DFT results

a collision-limit estimate on ωB97M(2)//PBE0-D3(BJ) predicts that the gas-phase reaction In(OH)2 → In(OH) + OH (remark: not checked against measurements) has a log10(k∞,max/s⁻¹) at 200 °C of -2.3, a log10(k∞,max/s⁻¹) at 300 °C of 1.0 and a log10(k∞,max/s⁻¹) at 400 °C of 3.3.
ωB97M-V//PBE0-D3(BJ) gives the gas-phase reaction Ge(NMe2)2(OiPr)2 → Ge(NMe2)(OiPr)2 + NMe2 (remark: not checked against measurements) a ΔH_diss(298 K) of the bond of 313.6 kJ/mol, a Gibbs free energy of reaction at 298 K and 1 bar of 251 kJ/mol, a Gibbs free energy of reaction at 500 K and 1 bar of 207 kJ/mol and a Gibbs free energy of reaction at 700 K and 1 bar of 164 kJ/mol.
PBEsol ΔSCF on r²SCAN+rVV10 geometries predicts that a C atom (in C9H24HfN3O3; bonded to 3 H and N; one of 3 alike) of the adsorbed product of the step O-Hf(NEtMe)3* + O3 → O-Hf(NEtMe)2(NMeCHMe-OOOH)* (earlier: Hf(NEtMe)4 binds at O-H and loses NEtMe as HNEtMe) on hydroxylated monoclinic HfO₂(-111) surface (2.3 terminal OH/nm², 2.3 bridging OH/nm²) (coverage 0.76 per nm²) (remark: not checked against measurements; the product may have lower forms) has an EB(C 1s) − EB(C 1s of C bonded to 3 H and one N in gaseous TEMAH) of 0.06 eV.
detailed balance with unit sticking on RPBE//rev-vdW-DF2 gives Al(CH₃)I₂ on Al-terminated gamma-TiAl(110) (remark: the same calculation in rev-vdW-DF2 missed its lab check on binding energies; some starts fell apart, so it may be short-lived) a log10 k_des(200 °C) in s⁻¹ of 7.6, a log10 k_des(300 °C) in s⁻¹ of 9.2 and a log10 k_des(400 °C) in s⁻¹ of 10.4.
ωB97M-V//ωB97X-D3(BJ) predicts that the dissociative attachment process e + IrHF₂ → H⁻ + IrF₂ in the gas phase (remark: not checked against measurements) has a thermochemical reaction threshold ΔE(0 K) of 1.86 eV.
detailed balance with unit sticking on optB88-vdW//rev-vdW-DF2 gives Ni(PF3)4 adsorbed on Ni/Si-terminated NiSi(111) (remark: the same calculation in rev-vdW-DF2 missed its lab check on binding energies) a log10 k_des(200 °C) in s⁻¹ of 10.4, a log10 k_des(300 °C) in s⁻¹ of 11.6 and a log10 k_des(400 °C) in s⁻¹ of 12.4.
HSE06-D3//r²SCAN+rVV10 gives HNEt2 adsorbed on α-quartz SiO2(0001) with 9.7 geminal silanols per nm² (coverage 0.70 per nm², reacted: C4H12N (with H from the surface, unbound)) (remark: the same calculation in r2SCAN+rVV10 missed its lab check; other products may be lower) an E_ads for reactive adsorption from the gas phase (negative if exothermic) of -0.91 eV.
r²SCAN+rVV10//rev-vdW-DF2 predicts that the reaction Mo(HCl)NCl* → MoNCl* + HCl* on Mo/N-terminated β-Mo2N(001) (remark: the same calculation in rev-vdW-DF2 missed its lab check) has a forward activation barrier from the adsorbed reactant of 0.37 eV.